Simulation summary

We ran DFT (LDA) on a (100)-oriented surface of ordered PdSn$_{0.5}$Ge$_{0.5}$ (#31) (3.6 Å slab) and found that its surface energy is 1.23 J/m2. When the (110) surface of AlN (F-43m) (9.3 Å film) is calculated with PET-OMat-S (machine-learned potential), the surface energy is 2.28 J/m2. When a (001)-oriented surface of alpha-SrSi$_2$ (6.5 Å slab) is calculated with PET-OMat-S (machine-learned potential), the surface energy is 0.72 J/m2. When a (010)-oriented surface of TaMo$_4$ (#69) (4.5 Å slab) is calculated with DFT (LDA), the surface energy is 3.03 J/m2.